B2NAs in P3m1, on the lattice of B2NP; DFT-r2SCAN (remark: doubtful); D(E) averaged from about 0.2 eV below to about 0.2 eV above EF: 0.038 states/eV per atom
LiCaSn in P6₃/mmc, hexagonal; PBE+rVV10L (remark: doubtful); D(E) averaged from about 0.2 eV below to about 0.2 eV above EF: 0.564 states/eV per atom
CaCuGeSe₃ in P-6, hexagonal; DFT (LDA); D(E) averaged from about 0.2 eV below to about 0.2 eV above EF: 0.359 states/eV per atom
TiPdSi₂ in P2₁/m, monoclinic, +1.6% biaxial strain in the (100) plane, other dimensions held; DFT-PBE; D(E) averaged from about 0.2 eV below to about 0.2 eV above EF: 0.357 states/eV per atom; strain-induced change in total energy: 6.509 meV per atom; half-trace of the in-plane stress tensor (compression negative): 4.314 GPa
Rb2WCl6 in Fm-3m; RPBE; D(E) averaged from about 0.2 eV below to about 0.2 eV above EF: 1.520 states/eV per atom
TaVS₅ in I4mm, tetragonal, at 4 GPa; DFT-PBE; D(E) averaged from about 0.2 eV below to about 0.2 eV above EF: 0.539 states/eV per atom
SiC in Pm; DFT-PBEsol; D(E) averaged from about 0.2 eV below to about 0.2 eV above EF: 0.232 states/eV per atom
ordered PtGe₀.₅Si₀.₅ in Pmma, orthorhombic, -2% biaxial strain in the (001) plane; DFT-r2SCAN; D(E) averaged from about 0.2 eV below to about 0.2 eV above EF: 0.148 states/eV per atom; half-trace of the in-plane stress tensor (compression negative): -5.579 GPa
ordered Ta₀.₅Nb₀.₅N in P-6m2, hexagonal, +4.5% uniaxial strain along [11-20]; DFT-PBEsol; D(E) averaged from about 0.2 eV below to about 0.2 eV above EF: 0.074 states/eV per atom; strain-induced change in total energy: 33.34 meV per atom; applied uniaxial stress (σ > 0 for tension): 21.81 GPa
CuSb₂GaTe₅ in P3m1, trigonal; rVV10; D(E) averaged from about 0.2 eV below to about 0.2 eV above EF: 0.392 states/eV per atom
MgSnGe₂Sb₄ in Cm, monoclinic, +3% uniaxial strain along [010]; DFT-r2SCAN; D(E) averaged from about 0.2 eV below to about 0.2 eV above EF: 0.359 states/eV per atom; applied uniaxial stress (σ > 0 for tension): 1.284 GPa
CrTaS₄ in P-6m2, hexagonal, on the lattice of CrTaSe4; DFT (LDA); D(E) averaged from about 0.2 eV below to about 0.2 eV above EF: 0.595 states/eV per atom; largest single-site spin moment (m_max): 0.000 Bohr magnetons
Ca₂FeMoBi₄ in P-4m2, tetragonal, at 6 GPa; DFT-PBEsol; D(E) averaged from about 0.2 eV below to about 0.2 eV above EF: 0.619 states/eV per atom; spin polarization around the Fermi energy: -17.01 %; largest single-site spin moment (m_max): 2.320 Bohr magnetons
NiAs-type chromium antimonide; DFT-PBE; D(E) averaged from about 0.2 eV below to about 0.2 eV above EF: 0.523 states/eV per atom; spin polarization around the Fermi energy: 58.29 %; largest single-site spin moment (m_max): 3.467 Bohr magnetons [lab value: ordered moment = 2.84 μB (for Cr, 290 K)]
HfTiSi2 in Pmn21, -1.5% biaxial strain in the (001) plane; DFT-PBE; D(E) averaged from about 0.2 eV below to about 0.2 eV above EF: 0.286 states/eV per atom; strain-induced change in total energy: 7.587 meV per atom; half-trace of the in-plane stress tensor (compression negative): -5.029 GPa
HfTa₂ in Fd-3m, cubic; SCAN; D(E) averaged from about 0.2 eV below to about 0.2 eV above EF: 2.101 states/eV per atom
NaAs in P4/mmm, tetragonal; SCAN (remark: doubtful); D(E) averaged from about 0.2 eV below to about 0.2 eV above EF: 0.271 states/eV per atom
Mo₆PtAl in Pm-3, cubic; DFT-PBE (remark: doubtful); D(E) averaged from about 0.2 eV below to about 0.2 eV above EF: 0.623 states/eV per atom
TiMoN2 in P-3m1, on the lattice of ZrMoN2; PBEsol+SOC (remark: doubtful); D(E) averaged from about 0.2 eV below to about 0.2 eV above EF: 0.314 states/eV per atom
HfWN₂ in P-6m2, hexagonal; DFT-PBE; D(E) averaged from about 0.2 eV below to about 0.2 eV above EF: 0.409 states/eV per atom; average Fermi velocity: 6.132 10⁵ m/s
YMgGe in Cmcm, orthorhombic; DFT (LDA); D(E) averaged from about 0.2 eV below to about 0.2 eV above EF: 0.551 states/eV per atom
SrPd2AsBi in I4mm; LAK; D(E) averaged from about 0.2 eV below to about 0.2 eV above EF: 0.402 states/eV per atom
ScZn3B in Pm-3m; DFT-PBEsol; D(E) averaged from about 0.2 eV below to about 0.2 eV above EF: 0.589 states/eV per atom
Ag₆InSn in P4/mmm, tetragonal, +3% biaxial strain in the (001) plane; LAK; D(E) averaged from about 0.2 eV below to about 0.2 eV above EF: 0.294 states/eV per atom
Ba₂ScRuO₆ in Fm-3m, cubic; DFT-PBEsol; D(E) averaged from about 0.2 eV below to about 0.2 eV above EF: 0.259 states/eV per atom; spin polarization around the Fermi energy: 26.05 %
CeZn5 in P6/mmm, +2.4% biaxial strain in the (11-20) plane; DFT-r2SCAN (remark: doubtful); D(E) averaged from about 0.2 eV below to about 0.2 eV above EF: 0.454 states/eV per atom; spin polarization around the Fermi energy: 25.09 %
Ag3In3Sn2 in Pmm2, at 4 GPa; DFT (LDA); D(E) averaged from about 0.2 eV below to about 0.2 eV above EF: 0.342 states/eV per atom
ordered Al₀.₅Ga₀.₅Bi in P-4m2, tetragonal; DFT-PBE; D(E) averaged from about 0.2 eV below to about 0.2 eV above EF: 0.302 states/eV per atom
ordered Sn₀.₅Si₀.₅ in Pmma, orthorhombic; RPBE; D(E) averaged from about 0.2 eV below to about 0.2 eV above EF: 0.124 states/eV per atom
VPtSe₄ in C2/m, monoclinic; PBE+D3(BJ); D(E) averaged from about 0.2 eV below to about 0.2 eV above EF: 0.404 states/eV per atom; spin polarization around the Fermi energy: 60.88 %; largest single-site spin moment (m_max): 1.306 Bohr magnetons
Ta2TiC3 in P-3m1, -2.25% biaxial strain in the (11-20) plane; DFT-PBE (remark: doubtful: the average over energy may be far from the value at the Fermi level itself, and can even change the other way); D(E) averaged from about 0.2 eV below to about 0.2 eV above EF: 0.317 states/eV per atom
LaYFe₂O₆ in P4/mmm, tetragonal; DFT-PBE; D(E) averaged from about 0.2 eV below to about 0.2 eV above EF: 0.496 states/eV per atom; spin polarization around the Fermi energy: -64.42 %; largest single-site spin moment (m_max): 2.380 Bohr magnetons